Computed values

According to LDA, a neutral palladium-on-platinum antisite defect (site 1 of 4) in tetragonal Pt₉Pd₂Au (#123) (24-atom simulation cell) has an electronic DOS in a window of about ±0.4 eV centered on the Fermi energy of 1.505 states/eV per atom.
At the PBEsol level, monoclinic Ag₇Cu₂(100) (#12) (thickness t = 13.0 Å) shows an E_surf of 1.37 J/m2.
At the TM level, a lead dopant on an aluminum site in monoclinic HAlSO₅ (#15) (1 of 4 replaced) shows a total spin moment ms of the cell of 1.001 μB and a maximum spin magnetic moment on a single atom of 0.301 μB.
According to HSE06+D3(BJ), a 2D sheet of monoclinic USbAsO₆ (#8) (2-layer-thick film) (remark: doubtful) has a conduction band minimum below the vacuum level of 3.36 eV.
At the HSE06 level, monoclinic Mg₂Cd₂STe₃(010) (#8) (thickness t = 11.1 Å) shows a calculated Eg (direct) of 2.655 eV.
At the PBEsol level, orthorhombic SrAgAl₂Si (#44) shows an electronic DOS in a window of about ±0.2 eV centered on the Fermi energy of 0.218 states/eV per atom.
According to r²SCAN, Ga substituting for Si (3-fold site) in ZrPtSi2 (Cmcm) (1 in 36) has a lattice parameter a of 3.771 angstrom, a lattice constant b of 17.88 angstrom, a c lattice constant of 3.906 angstrom, a ⟨dNN⟩ (dopant site, 3-fold coordination) of 2.379 angstrom and a relative change in volume per atom of 0.211 %.
According to BLYP, a bromine dopant on an oxygen site (next to 3 Ga) in rhombohedral IGZO (#160) (1 of 28 replaced) (remark: doubtful: it includes the strain energy of another functional's geometry) has a ΔE_sub of 5.46 eV.